DFT results

Compound & Case & Method & Remark & Result \\
\hline
the reaction CH2CH(C)O* → CHCH(C)O* + H* on Mo(111) & - & RPBE//rev-vdW-DF2 & not checked against measurements & reaction energy at infinite separation of the adsorbed species -0.40 eV \\
non-crystalline Al$_{2}$O$_{3}$ & reaction Al-O + H2S → Al-SH + H-O of one molecule with one Al-O bond, at one 1.77 Å bond picked as typical, with the attacked Al bonded to 5 O, and the leaving O to 3 Al at angles of 127° and 130° to the bond & PBE0-D3(BJ) on r²SCAN+rVV10 geometries & the same calculation in r2SCAN+rVV10 missed its lab check on reaction energies; a learned potential made the glass; other bonds change too; the search is unsure in glasses with a metal; the molecule falls apart with no barrier; the attacked bond doesn't fully break; includes a lasting rearrangement of the glass & energy of reaction from the separated gas molecule and glass, negative when energetically favored 3.17 eV \\
Al(CH$_{3}$)$_{2}$(a) → Al(CH$_{3}$)(a) + CH$_{3}$(a), NiAl(110), Al/Ni termination & - & optB88-vdW//rev-vdW-DF2 & this method puts whole depositions too far uphill & reaction energy at infinite separation of the adsorbed species 0.37 eV \\
CHCHCHCHCCHC* → CCHCHCHCCHC* + H* on Ir(111) & - & rev-vdW-DF2 & not checked against measurements & reaction energy at infinite separation of the adsorbed species -0.13 eV \\
bond scission of adsorbed CH$_{3}$CH that gives CH$_{3}$* and CH* on the Si-terminated (111) surface of CoSi$_{2}$ & - & rev-vdW-DF2 & not checked against measurements & reaction energy at infinite separation of the adsorbed species 0.63 eV \\
breakup of surface-bound SiHF$_{2}$ into surface-bound SiHF and F fragments on (021)-oriented, Si-terminated C49 TiSi$_{2}$ (crystal axes chosen so that a < c < b) & - & optB88-vdW//rev-vdW-DF2 & not checked against measurements & reaction energy at infinite separation of the adsorbed species 0.16 eV \\
NH* → H* + N* on the Si-terminated IrSi(011) surface (b < a < c setting) & - & optB88-vdW//rev-vdW-DF2 & not checked against measurements & reaction energy at infinite separation of the adsorbed species 0.67 eV \\
the reaction CNH2* → NH2* + C* on Hf/N-terminated HfN(100) & - & rev-vdW-DF2 & not checked against measurements; the program warned about an electronic state & reaction energy at infinite separation of the adsorbed species -0.83 eV \\